SiGe [I-4m2], constrained to the SiSn lattice by DFT (PBE) => density of states within about 0.2 eV of the Fermi level 0.482 states/eV per atom, mean Fermi velocity 11.24 10⁵ m/s